First-principles data

We ran HSE06 on Ga<sub>2</sub>In<sub>2</sub>Ba [I4/mmm] (+3.6% (110) biaxial strain) and found that its calculated band gap is 0.00 eV. When Zr<sub>4</sub>C<sub>3</sub>O [Pm-3m] is calculated with HISS+SOC, the calculated band gap is 0.00 eV. We ran HISS on hexagonal WN [P-6m2] (+2.25% shear deformation between [0001] and [1-100]) and found that its calculated band gap is 0.00 eV. When AlPdPtMg [F-43m] is calculated with HSE06, the calculated band gap is 0.00 eV. We ran HSE06 on AuNa<sub>4</sub>HCl<sub>2</sub> [P2/m] and found that its calculated band gap is 2.69 eV. When Mo<sub>5</sub>Nb [P2/m] is calculated with MS-B86bl, the calculated band gap is 0.00 eV. When Zr2MoC2N [P-3m1] is calculated with PBEsol, the calculated band gap is 0.00 eV. When Bi<sub>4</sub>Sr<sub>4</sub>Rb<sub>3</sub>K [I4mm] (+2.4% (001) biaxial strain) is calculated with optB88-vdW, the calculated band gap is 0.60 eV. When La3YS8 [P1] is calculated with HSE06, the calculated band gap is 2.62 eV. We ran HSE06 on InZnTiZr [P4mm] and found that its calculated band gap is 0.00 eV. When In<sub>2</sub>CuAgNi<sub>2</sub> [P3m1] (-3% (11-20) biaxial strain) is calculated with EV93, the calculated band gap is 0.00 eV. We ran HSE06 on PdTa<sub>5</sub> [Cmmm] and found that its calculated band gap is 0.00 eV. We ran HISS on ordered InSb<sub>0.25</sub>P<sub>0.75</sub> [Pm-3m] (same cell size and shape as In<sub>4</sub>SbAs<sub>3</sub>) and found that its calculated band gap is 0.00 eV. When ScAsS<sub>2</sub> [P1] is calculated with r²SCAN, the calculated band gap is 1.51 eV. When Co<sub>3</sub>ZnGe<sub>2</sub> [P6/mmm] is calculated with HSE06, the calculated band gap is 0.00 eV. When IrPt4 [I4/m] (-1% uniaxial strain along [110]) is calculated with HSE06, the calculated band gap is 0.00 eV. We ran MS2 on BeCd3Te2Se2 [Cmm2] and found that its calculated band gap is 1.20 eV. When InSb (+3% biaxial (001) strain at constant perpendicular cell length) is calculated with HSE06, the calculated band gap is 0.00 eV. Experimentally, unstrained InSb (ZnS type, F-43m) has a band gap of 0.17 eV (298 K). When B<sub>2</sub>NP [I-42d] (+2% [100] uniaxial strain, lateral dimensions fixed) is calculated with vdW-DF-cx, the calculated band gap is 2.18 eV. When CuPtLa<sub>2</sub>P<sub>2</sub> [P-6m2] is calculated with r²SCAN, the calculated band gap is 0.00 eV. We ran mBEEF on LiScNiGe [F-43m] and found that its calculated band gap is 0.66 eV. When ordered Sn<sub>0.2</sub>Si<sub>0.8</sub> [C2/m] is calculated with HSE06, the calculated band gap is 0.66 eV. When In<sub>2</sub>AlCo<sub>4</sub>Ge [Pmmm] is calculated with r²SCAN, the calculated band gap is 0.00 eV. When AlCoPt<sub>2</sub> [P4/mmm] is calculated with PBEsol, the calculated band gap is 0.00 eV.